Calculated properties

IrRhP2S2 in P21 by HSE06 → mean distance from Ir to its 6 nearest neighbours 2.364 Å, mean distance from Rh to its 6 nearest neighbours 2.366 Å